DFT results

[r²SCAN+rVV10] tungsten molybdenum sulfide WMoS₄ [Pmma], pressure: 4 GPa: electron effective mass = 0.57 m_0
[GGA-PBEsol] magnesium zinc oxide MgZnO₂ [Cm], (100) biaxial strain, ε∥ = +2%, ε⊥ = 0: electron effective mass = 0.26 m_0
[GGA-PBEsol] cesium lanthanum molybdenum oxide CsLaMoO₅ [P4/nmm], pressure: 3 GPa (remark: doubtful): electron effective mass = 6.51 m_0
[PBE+D3(BJ)] barium germanide Ba₃Ge₂ [P4₃2₁2]: electron effective mass = 0.60 m_0
[PBE+D3(BJ)] SnGe₂SiO₈ [C2/m]: electron effective mass = 0.25 m_0
[GGA-PBEsol] Sc₄AlBN₆ [P3m1], at the lattice parameters of Ga₄AlBN₆ (remark: doubtful): electron effective mass = 1.54 m_0
[r²SCAN+rVV10] GaB₂N₂P [Amm2]: electron effective mass = 0.39 m_0
[rev-vdW-DF2] Ge4STe3 [Pm], +4.5% biaxial strain in the (010) plane, other dimensions held (remark: doubtful): electron effective mass = 0.52 m_0
[PBE+D2] indium gallium selenide InGaSe₂ [R3m]: electron effective mass = 0.07 m_0
[GLLB-SC] Al₈P₇As [Cm], -1% (010) biaxial strain (remark: doubtful): electron effective mass = 0.24 m_0
[GGA-PBEsol] Ba2PbTi3O9 [Cmm2] (remark: doubtful): electron effective mass = 0.64 m_0
[r²SCAN+D3(BJ)-ATM] indium aluminum magnesium oxide InAlMgO₄ [R3m], [112̄0]–[0001] shear strain: +3%: electron effective mass = 0.32 m_0
[GGA-PBE] vanadium tantalum oxide VTaO₄ [R3̄m]: electron effective mass = 0.80 m_0
[LDA] scandium gallium aluminum nitride ScGaAlN₃ [I4mm] (remark: doubtful): electron effective mass = 0.23 m_0
[GGA-PBEsol] tungsten molybdenum oxide WMoO₆ [P6/mmm] (remark: doubtful: the gap is so narrow that the bands may be inverted): electron effective mass = 0.22 m_0
[GGA-PBE] La4Zr3O12 [R-3], +1.6% biaxial strain in the (10-10) plane: electron effective mass = 1.67 m_0